Simulation summary

the aqueous cleavage of the Si-O bond of C6H18O3Si3 (SMILES C[Si]1(C)O[Si](C)(C)[O:2][Si:1](C)(C)O1, between its mapped atoms) by water, 3 further explicit waters, in pure water, direct path with no adduct / ωB97M-V/C-PCM//B3LYP-D4 (remark: this method missed its lab check) / overall free-energy barrier ΔG‡ (25 °C, largest climb from the reactants or any earlier minimum): 156.0 kJ/mol / log10(k_Eyring/s⁻¹) per bond at 25 °C in pure water: -14.5
Si-N cleavage reaction in the SiN_x wet etch by aqueous H₃PO₄ (model cluster SiF₃-NHSiH₃), with 3 extra explicit water molecules and 1 M etchant, via an associative route / ωB97M-V/C-PCM//B3LYP-D4 (remark: this method missed its lab check; ωB97M-V's Si-N barriers are far below those from measured etch rates) / overall free-energy barrier ΔG‡ (25 °C, largest climb from the reactants or any earlier minimum): 44.0 kJ/mol / log₁₀(k_TST/s⁻¹) per bond (25 °C, [etchant] = 1 M): 5.1
the aqueous cleavage of the Si-H bond of SiH(GeH3)F-H (a cluster model of SiGe) by OH⁻, 3 further explicit waters, etchant at 1 mol/L, associative path / LC-ωPBE-D3(BJ)/SMD//B3LYP-D4 (remark: this method missed its lab check; rough, as its top isn't a saddle) / overall free-energy barrier ΔG‡ (25 °C, largest climb from the reactants or any earlier minimum): 56.7 kJ/mol / log₁₀(k_TST/s⁻¹) per bond (25 °C, [etchant] = 1 M): 2.9
the aqueous cleavage of the Si-O bond of Si(OH)3-OSi(OH)3 (a cluster model of SiO2) by HF2⁻ with NH4⁺, 3 further explicit waters, etchant at 1 mol/L, its parts already together, an alternative to the lowest path found, associative path / ωB97M-V/C-PCM//B3LYP-D4 (remark: this method missed its lab check) / overall free-energy barrier ΔG‡ (25 °C, largest climb from the reactants or any earlier minimum): 38.8 kJ/mol